Calculated properties

| crystal | space group | system | expt. | theory | result |
|---|---|---|---|---|---|
| HfCrB4(010) slab | Cmmm | - | - | DFT (PBEsol) | work function 4.54 eV |
| cubic perovskite SrNbO3 | Pm-3m | - | - | DFT (r2SCAN) | shear modulus 90 GPa; Young's modulus 234 GPa |
| FeSi-type ruthenium monosilicide | P213 | - | - | hybrid DFT (HSE06) | lattice thermal conductivity along a at 300 K by the Boltzmann equation in HSE06 19.62 W/(m K); lattice thermal conductivity along b at 300 K by the Boltzmann equation in HSE06 19.62 W/(m K); lattice thermal conductivity along c at 300 K by the Boltzmann equation in HSE06 19.62 W/(m K); free path beyond which half of the heat is carried at 300 K by the Boltzmann equation in HSE06 73.1 nm; mean lattice thermal conductivity with one isotope of each element at 300 K by the Boltzmann equation in HSE06 20.70 W/(m K); share of the heat-carrying phonons' scattering that is by four-phonon collisions at 300 K by the Boltzmann equation in HSE06 2.5 % |
| CaAg6Ge2(113) slab | P4/mmm | - | - | r²SCAN+rVV10 | surface energy 1.07 J/m² |
| WAs14O24(01-1) slab | P1 | - | - | DFT (r2SCAN) | surface energy 0.08 J/m² |
| Nd3S4 | I4/mmm | - | Nd3S4 (I-43d): linear thermal expansion coefficient 14.5 10⁻⁶/K | r²SCAN, quasi-harmonic to first order | mean linear thermal expansion at 300 K by r2SCAN 8.7 10⁻⁶/K; mean linear thermal expansion from 300 to 1000 K by r2SCAN 9.2 10⁻⁶/K; mean Grüneisen parameter at 300 K by r2SCAN 1.272; thermal pressure coefficient at 300 K by r2SCAN 1.85 MPa/K |
| Sr3Ga2P4 | C2/c | temperature: 600, bands: hse06, carriers: electrons, doping: 19 | - | perturbation theory (r²SCAN+U) | electronic permittivity, as AMSET was given it 8.2 |
| ZnMnSnO4 | P4122 | - | - | r²SCAN+U | energy of formation -1.91 eV per atom |
| MgTi4N5 | Immm | - | - | r²SCAN, from the optical spectrum | plasma energy of the free electrons 5.10 eV |
| YTe3 (yttrium tritelluride) | Cmcm | - | - | DFT (PBEsol) | resistivity at 300 K of a square wire 8 nm wide 29.1 μΩ cm |
| Tl2PdSe2(110) slab | Pbam | - | - | DFT (r2SCAN) | surface energy 0.25 J/m² |
| Zn4InGaO7 | P63/mmc | - | - | DFT (r2SCAN) | lowest frequency by r2SCAN among the optical phonons at the zone's centre and the waves that double the cell 14 cm⁻¹ |
| Ba3GaO | Pm-3m | - | - | r²SCAN+rVV10 | energy of formation -1.33 eV per atom |
| CaPtAl | Pnma | - | - | the bands' velocities (r²SCAN, with PBEsol's spin-orbit correction) | plasma energy in r2SCAN 3.53 eV |
| CuSnIrS4 | Imma | - | - | hybrid DFT (HSE06) | calculated least direct gap 1.55 eV |
| antiperovskite La3InO | Pm-3m | - | - | DFT (PBEsol) | resistivity at 300 K 21.6 μΩ cm |